{"formula": "Cs2LiNiF6", "sg": "C2/m", "xc": "r2SCAN+U shifted to the HSE06 gap", "refractive index in the long-wavelength limit": 1.55, "ion-clamped dielectric constant": 2.40, "n(589 nm)": 1.57, "Δn (long-wavelength limit)": 0.052, "589 nm birefringence": 0.057, "Abbe number": 39}
{"formula": "ordered Na1.5Li0.5HfO3", "sg": "C2/m", "xc": "r2SCAN shifted to the HSE06 gap", "refractive index in the long-wavelength limit": 1.81, "ion-clamped dielectric constant": 3.28, "n(589 nm)": 1.84, "Δn (long-wavelength limit)": 0.067, "589 nm birefringence": 0.072, "Abbe number": 47}
{"formula": "FeZnCu4Ge2S8", "sg": "Amm2", "xc": "r2SCAN shifted to the HSE06 gap", "refractive index in the long-wavelength limit": 2.80, "ion-clamped dielectric constant": 7.82, "n(589 nm)": 3.51, "Δn (long-wavelength limit)": 0.101, "589 nm birefringence": 0.216, "direct absorption onset at α = 1 μm⁻¹ [eV]": 1.89}
{"formula": "PuMgCsF6", "sg": "Imma", "xc": "r2SCAN shifted to the HSE06 gap", "refractive index in the long-wavelength limit": 1.49, "ion-clamped dielectric constant": 2.23, "n(589 nm)": 1.50, "Δn (long-wavelength limit)": 0.020, "589 nm birefringence": 0.024, "Abbe number": 74}
{"formula": "TaCsSiS5", "sg": "P-1", "xc": "r2SCAN+rVV10 shifted to the HSE06 gap", "refractive index in the long-wavelength limit": 2.57, "ion-clamped dielectric constant": 6.62, "n(589 nm)": 2.96, "Δn (long-wavelength limit)": 0.613, "589 nm birefringence": 1.019, "direct absorption onset at α = 1 μm⁻¹ [eV]": 1.70}
{"formula": "C12H14N2O3S3", "sg": "P-1", "xc": "r2SCAN+rVV10 shifted to the HSE06 gap", "refractive index in the long-wavelength limit": 1.84, "ion-clamped dielectric constant": 3.37, "n(589 nm)": 1.90, "Δn (long-wavelength limit)": 0.398, "589 nm birefringence": 0.491, "Abbe number": 16}
{"formula": "PuCaBaO6", "sg": "P-31c", "xc": "r2SCAN shifted to the HSE06 gap + spin-orbit coupling", "refractive index in the long-wavelength limit": 2.04, "ion-clamped dielectric constant": 4.18, "n(589 nm)": 2.32, "Δn (long-wavelength limit)": 0.068, "589 nm birefringence": 0.046, "direct absorption onset at α = 1 μm⁻¹ [eV]": 2.15}
{"formula": "ordered Hf0.5Ti0.5F3", "sg": "R-3m", "xc": "r2SCAN+U shifted to the HSE06 gap", "refractive index in the long-wavelength limit": 1.50, "ion-clamped dielectric constant": 2.24, "n(589 nm)": 1.55, "Abbe number": 7.2, "direct absorption onset at α = 1 μm⁻¹ [eV]": 2.85, "calculated absorption threshold measured from the band-gap energy [eV]": 0.26}
{"formula": "LiCu(SO4)F", "sg": "C2/c", "xc": "r2SCAN shifted to the HSE06 gap", "refractive index in the long-wavelength limit": 1.64, "ion-clamped dielectric constant": 2.70, "n(589 nm)": 1.67, "Δn (long-wavelength limit)": 0.150, "589 nm birefringence": 0.177, "Abbe number": 38}
{"formula": "Li2V(AsO4)(CO3)", "sg": "P21/m", "xc": "r2SCAN shifted to the HSE06 gap", "refractive index in the long-wavelength limit": 1.69, "ion-clamped dielectric constant": 2.85, "n(589 nm)": 1.71, "Δn (long-wavelength limit)": 0.058, "589 nm birefringence": 0.063, "Abbe number": 44}
{"formula": "Ga-1212 (GaCu2YSr2O7)", "xc": "r2SCAN shifted to the HSE06 gap", "refractive index in the long-wavelength limit": 2.11, "ion-clamped dielectric constant": 4.43, "n(589 nm)": 2.23, "Δn (long-wavelength limit)": 0.313, "589 nm birefringence": 0.437, "Abbe number": 10}
{"formula": "C14H14CdN6O3S2", "sg": "C2/c", "xc": "r2SCAN+rVV10 shifted to the HSE06 gap", "refractive index in the long-wavelength limit": 1.81, "ion-clamped dielectric constant": 3.26, "n(589 nm)": 1.85, "Δn (long-wavelength limit)": 0.373, "589 nm birefringence": 0.411, "Abbe number": 23}
{"formula": "Pb4GeS5", "sg": "I4", "xc": "r2SCAN+rVV10 shifted to the HSE06 gap", "refractive index in the long-wavelength limit": 3.77, "ion-clamped dielectric constant": 14.2, "n(589 nm)": 4.63, "Δn (long-wavelength limit)": 0.254, "589 nm birefringence": 0.447, "direct absorption onset at α = 1 μm⁻¹ [eV]": 1.04}
{"formula": "Rb2Tl4O7", "sg": "P-31m", "xc": "r2SCAN shifted to the HSE06 gap", "refractive index in the long-wavelength limit": 2.30, "ion-clamped dielectric constant": 5.27, "n(589 nm)": 2.46, "Δn (long-wavelength limit)": 0.084, "589 nm birefringence": 0.174, "direct absorption onset at α = 1 μm⁻¹ [eV]": 1.40}
{"formula": "InNa2AsTe4", "sg": "P2/m", "xc": "r2SCAN+rVV10 shifted to the HSE06 gap", "refractive index in the long-wavelength limit": 3.65, "ion-clamped dielectric constant": 13.4, "n(589 nm)": 4.76, "Δn (long-wavelength limit)": 0.572, "589 nm birefringence": 0.985, "direct absorption onset at α = 1 μm⁻¹ [eV]": 1.49}
{"formula": "K3TmY2S6", "sg": "C2/m", "xc": "r2SCAN+rVV10 shifted to the HSE06 gap", "refractive index in the long-wavelength limit": 2.14, "ion-clamped dielectric constant": 4.60, "n(589 nm)": 2.24, "Δn (long-wavelength limit)": 0.094, "589 nm birefringence": 0.117, "Abbe number": 16}
{"formula": "cobalt(II) arsenate", "sg": "P2_1/c", "xc": "r2SCAN+U shifted to the HSE06 gap", "refractive index in the long-wavelength limit": 1.91, "ion-clamped dielectric constant": 3.65, "n(589 nm)": 1.95, "Δn (long-wavelength limit)": 0.056, "589 nm birefringence": 0.058, "Abbe number": 34}
{"formula": "FeCo2F8", "sg": "Fmm2", "xc": "r2SCAN+U shifted to the HSE06 gap", "refractive index in the long-wavelength limit": 1.72, "ion-clamped dielectric constant": 2.97, "n(589 nm)": 1.81, "Δn (long-wavelength limit)": 0.076, "589 nm birefringence": 0.122, "direct absorption onset at α = 1 μm⁻¹ [eV]": 2.06}
{"formula": "C19H11BrN2O3", "sg": "P-1", "xc": "r2SCAN+rVV10 shifted to the HSE06 gap", "refractive index in the long-wavelength limit": 1.82, "ion-clamped dielectric constant": 3.32, "n(589 nm)": 1.89, "Δn (long-wavelength limit)": 0.407, "589 nm birefringence": 0.490, "Abbe number": 14}
{"formula": "Tl2TiCl5F", "sg": "I4mm", "xc": "r2SCAN+rVV10 shifted to the HSE06 gap", "refractive index in the long-wavelength limit": 2.08, "ion-clamped dielectric constant": 4.32, "n(589 nm)": 2.18, "Δn (long-wavelength limit)": 0.031, "589 nm birefringence": 0.046, "Abbe number": 13}
{"formula": "C7NClF4", "sg": "Pca2_1", "xc": "r2SCAN+rVV10 shifted to the HSE06 gap", "refractive index in the long-wavelength limit": 1.76, "ion-clamped dielectric constant": 3.11, "n(589 nm)": 1.82, "Δn (long-wavelength limit)": 0.136, "589 nm birefringence": 0.152, "Abbe number": 18}
{"formula": "PbAgOBr", "sg": "P4/nmm", "xc": "r2SCAN+rVV10 shifted to the HSE06 gap", "refractive index in the long-wavelength limit": 2.16, "ion-clamped dielectric constant": 4.66, "n(589 nm)": 2.16, "Δn (long-wavelength limit)": 0.030, "589 nm birefringence": 0.234, "direct absorption onset at α = 1 μm⁻¹ [eV]": 1.22}
{"formula": "luzonite-type In0.25Ga0.75As", "xc": "r2SCAN+rVV10 shifted to the HSE06 gap", "refractive index in the long-wavelength limit": 3.33, "ion-clamped dielectric constant": 11.1, "n(589 nm)": 3.80, "direct absorption onset at α = 1 μm⁻¹ [eV]": 1.06, "calculated absorption threshold measured from the band-gap energy [eV]": 0.05, "direct absorption onset at α = 10 μm⁻¹ [eV]": 2.40}
{"formula": "V4O9", "sg": "Cmmm", "xc": "r2SCAN+U shifted to the HSE06 gap", "refractive index in the long-wavelength limit": 2.42, "ion-clamped dielectric constant": 5.86, "n(589 nm)": 2.75, "Δn (long-wavelength limit)": 0.445, "589 nm birefringence": 0.734, "direct absorption onset at α = 1 μm⁻¹ [eV]": 2.08}